DFT results

Crystal, Symmetry, Theory, Remark, Harmonic mean of the directional hole effective masses [m0]
Ba2PI, R3m, r2SCAN meta-GGA, doubtful, 2.308